## NaSrPuCl6 in P-31c
HSE06 hybrid DFT results
calculated least direct gap: 3.70 eV

## C13H7F6N5 in C2/c
HSE06 hybrid DFT results
calculated least direct gap: 4.12 eV
calculated band gap with spin-orbit coupling: 4.12 eV